Simulation summary

We ran r2SCAN+rVV10 on the Pb2RuBiO6(001) surface in #14 (8.3-Å-thick slab) (remark: not the ground state) and found that its largest single-site spin moment (m_max) is 1.465 μ_B.

We ran r2SCAN+SOC on the LaCuIrGe2(100) surface in #119 (8.3-Å-thick slab) and found that its surface energy is 1.17 J/m².

When Cu4Pd2AuSn in #38 is calculated with PET-MAD-S 1.6 (machine-learned potential), the bulk modulus B is 131 GPa.

When Zr4CSb2As in #164 is calculated with DFT (PBEsol), the second-order elastic constant C33 is 205.6 GPa, the second-order elastic constant C44 is 117.1 GPa, the Poisson's ratio (Voigt–Reuss–Hill average) is 0.336, the longitudinal wave speed c_L in a polycrystal is 5.146 km s⁻¹, the transverse sound velocity v_t of the polycrystalline aggregate is 2.556 km s⁻¹ and the elastic Debye temperature θ_D is 317.4 K.

We ran DFT (PBEsol) on the ordered Ba0.5Sr0.5Te(11-20) surface in #160 (11.7-Å-thick slab) and found that its surface energy is 0.54 J/m².

We ran DFT-LDA on a substitutional Hg impurity at the In site (Hg_{In}) in V4InC2Sb in #187 (substitution level 1/4) and found that its electronic density of states near the Fermi level (within about 0.4 eV) is 0.803 states/eV per atom.

We ran DFT (PBEsol) on Sb substituting for Se in Ba2Ag2NiO2Se2 in I4/mmm (1 in 8) and found that its electronic density of states near the Fermi level (within about 0.4 eV) is 0.535 states/eV per atom, its spin polarisation near the Fermi level is -41.87 %, its total spin magnetic moment of the cell is 4.119 μ_B and its largest single-site spin moment (m_max) is 0.970 μ_B.

We ran hybrid DFT (HSE06) on a substitutional Ti impurity at the Zr site (Ti_{Zr}) in SrLa2ZrO6 in #146 (substitution level 1/4) and found that its substitution energy E_sub is 1.23 eV.

We ran SOGGA11 on Li substituting for Ni (site 2 of 2) in Fe5CoNi4 in P4/mmm (25% Li) and found that its electronic density of states near the Fermi level (within about 0.4 eV) is 1.225 states/eV per atom, its spin polarisation near the Fermi level is -9.70 %, its total spin magnetic moment of the cell is 14.47 μ_B and its largest single-site spin moment (m_max) is 2.383 μ_B.

When P substituting for C in Si3C in P-6m2 (1 in 8) is calculated with BEEF-vdW, the substitution energy E_sub is -1.68 eV.

We ran DFT (PBEsol) on CsRbMn2Br6 in #187 (remark: not the ground state) and found that its ΔE_f is -1.31 eV/atom.

When Pt substituting for Pd (site 3 of 4) in Ca2ZrPd9 in P4/mmm (1 in 18) is calculated with HSE12s, the electronic density of states near the Fermi level (within about 0.4 eV) is 0.313 states/eV per atom.